Compound & Space group & Case & Functional & Seebeck coefficient without doping at 600 K [μV/K] \\
\hline
rhombohedral Y$_{2}$Al$_{2}$C$_{3}$ & R-3m, rhombohedral & temperature: 600, bands: hse06 & Boltzmann transport at a constant relaxation time (r²SCAN's bands fitted to HSE06's, with spin-orbit coupling) & -174 \\
rhombohedral Li$_{3}$Ti$_{8}$Co$_{3}$Ni$_{6}$Sn$_{8}$ & R3m, rhombohedral & temperature: 600, bands: hse06 & Boltzmann transport at a constant relaxation time (r²SCAN's bands fitted to HSE06's, with spin-orbit coupling) & -244 \\